First-principles data

r2SCAN run on Lu-Ir compound Lu₃Ir in Pnma, (010) surface finished: work function = 2.89 eV